Simulation summary

When a neutral vacant N site (Va_N) (site 2 of 8) in triclinic HfTa₂Nb₅N₈ (P1) (32-atom cell) is calculated with PBEsol+DMFT, the largest lasting moment of a d shell in the paramagnet is 0.067 μB and the largest instantaneous moment of a d shell is 1.611 μB. When As substituting for Sn (As_Sn) in Cr3Si-type Mo₃Sn (12.5% As) is calculated with r2SCAN meta-GGA, the lattice constant a is 5.075 Å, the mean distance from the doped site to its 12 nearest neighbours is 2.782 Å and the change in volume per atom is -1.079 %. We ran DFT-LDA on a neutral Y vacancy (site 4 of 4) in Y8C4Bi (C2/m) (26-atom cell, from the pure elements) (remark: doubtful: it includes the strain energy of another functional's geometry) and found that its formation energy is 3.51 eV. When P substituting for Se (P_Se) in rhombohedral SrLaAsSe (R3m) (1 in 7) is calculated with PET-OMat-S (machine-learned potential), the substitution energy is 2.12 eV. We ran r²SCAN+SOC on a neutral Au-on-Zr antisite defect (Au_Zr) (11-fold site) in trigonal Zr₆AuBi₂ (P31m) (27-atom cell, from the pure elements) (remark: doubtful: it includes the strain energy of another functional's geometry) and found that its formation energy is 1.43 eV. We ran r2SCAN meta-GGA on the hexagonal iridium monoboride(112̄0) surface (P6̄m2) (10.6 Å film) and found that its mean distance to the nearest neighbour is 2.146 Å, its distance between the film's outermost nuclei is 9.030 Å and its shortest distance between two atoms is 2.048 Å. When a neutral Pd-on-As antisite defect (Pd_As) in trigonal BaLaPd₂As₂ (P3̄m1) (24-atom cell, from the pure elements) is calculated with MS-B86bl (remark: doubtful: it includes the strain energy of another functional's geometry), the formation energy is 2.14 eV. We ran r2SCAN meta-GGA on the rhombohedral Mg₂LaZn₂Sn₂(112̄0) surface (R3̄m) (7.0 Å film) and found that its mean distance to the nearest neighbour is 2.835 Å, its distance between the film's outermost nuclei is 4.981 Å and its shortest distance between two atoms is 2.638 Å. When Br substituting for Cl (Br_Cl) in triclinic Hg₃As₂Cl₂ (P1̄) (1 in 10) is calculated with DFT-LDA (remark: doubtful: it includes the strain energy of another functional's geometry), the substitution energy is 0.11 eV. We ran HSE06 hybrid DFT on Se substituting for S (Se_S) in chalcopyrite CuBS₂ (1 in 16) (remark: doubtful: it includes the strain energy of another functional's geometry) and found that its substitution energy is 0.52 eV. When a sheet of InSb3S6 (Cmc21) (1 layer) is calculated with TASK, the hole mass (harmonic mean over directions) is 1.316 m_e. When tetragonal HfTiZr₆Pd₄ (I4mm) is calculated with GGA-PBEsol, the formation energy is -0.48 eV/atom. When tetragonal CaCuAl (I4/mmm) is calculated with GGA-PBEsol, the elastic constant C33 is 91.45 GPa, the elastic constant C44 is 29.09 GPa, the Poisson's ratio (Hill average) is 0.234, the longitudinal speed of sound in a polycrystal is 5.333 km/s, the transverse speed of sound in a polycrystal is 3.144 km/s and the elastic Debye temperature is 375.7 K. When a neutral vacant Ru site (Va_Ru) (site 2 of 2) in cubic Ti₆Ru₇Al₁₆ (Fm3̄m) (29-atom cell) is calculated with rev-vdW-DF2, the density of states within about 0.4 eV of the Fermi level is 0.706 states/eV per atom. We ran r2SCAN meta-GGA on Al substituting for In (Al_In) (next to 3 Co, 3 Cu and 3 In) in hexagonal CoCuIn₂ (P6/mmm) (1 in 18) and found that its lattice constant a is 5.237 Å, its lattice constant c is 8.967 Å, its mean distance from the doped site to its 9 nearest neighbours is 2.743 Å and its change in volume per atom is -1.103 %. We ran TASK on the orthorhombic Bi₂SSe₂(100) surface (Pnma) (11.5 Å film) and found that its ionization energy is 5.59 eV. We ran HSE06 hybrid DFT on Pb substituting for In (Pb_In) in tetragonal Ti₃Ir₄In (P4/mmm) (1 in 4) and found that its density of states within about 0.4 eV of the Fermi level is 0.384 states/eV per atom. When Ga substituting for B (Ga_B) in orthorhombic PdNi₂B (Cmcm) (1 in 6) is calculated with r2SCAN meta-GGA, the substitution energy is 0.65 eV. We ran WC on the rocksalt potassium bromide(001) surface (19.7 Å film) and found that its surface energy is 0.10 J/m2. When tetragonal Sc₈Fe₂In₃Ga₃ (I4/mmm) is calculated with PET-OMat-S (machine-learned potential), the volume is 19.4 Å³/atom. When cubic Ba₂As (Fm3̄m) is calculated with WC, the density of states within about 0.2 eV of the Fermi level is 0.826 states/eV per atom and the mean Fermi velocity is 3.485 10⁵ m/s. We ran HSEsol on Sc4Pt3Ga (R-3m) and found that its density of states within about 0.4 eV of the Fermi level is 0.432 states/eV per atom. When the (110) surface of Zn3In (Cmcm) (9.7 Å film) is calculated with HSE12 (remark: doubtful: it includes the strain energy of another functional's geometry), the surface energy is 0.61 J/m2. When orthorhombic Ti₂TaNbAl₁₀Hg₂ (Pmm2) (close pair) is calculated with mBEEF, the density of states within about 0.4 eV of the Fermi level is 0.483 states/eV per atom. We ran mBEEF on a sheet of tetragonal Ti₃Te₂ (I4/mmm) (1 layer) and found that its work function is 4.33 eV. We ran DFT-LDA on triclinic La₃Y₆In₉Bi₂Te₁₆ (P1) (close pair) (remark: doubtful: it includes the strain energy of another functional's geometry) and found that its interaction energy of the pair (negative for attraction) is 0.237 eV. When a neutral Sr vacancy in SrCa2Au (P4/mmm) (32-atom cell, from the pure elements) is calculated with OFR2 (remark: doubtful: it includes the strain energy of another functional's geometry), the formation energy is 0.51 eV. When B substituting for O (B_O) in cubic Ti₄Cu₂O (Fd3̄m) (1 in 4) is calculated with HSE06 hybrid DFT, the substitution energy is 4.83 eV. When Ga substituting for Si (Ga_Si) in orthorhombic Cu₂FeSiSe₄ (Fmm2) (1 in 4) is calculated with PET-OMat-S (machine-learned potential), the substitution energy is -0.65 eV. We ran HSE06 hybrid DFT on the monoclinic rubidium metaphosphate(100) surface (P2₁/c) (11.9 Å film) and found that its theoretical band gap is 6.40 eV. When the (010) surface of LaO2 (Amm2) (3.7 Å film) is calculated with GGA-PBEsol, the electron affinity is 1.18 eV. We ran GGA-PBEsol on the orthorhombic silver(II) fluoride(010) surface (Pbcn) (15.9 Å film) and found that its surface energy is 0.78 J/m2.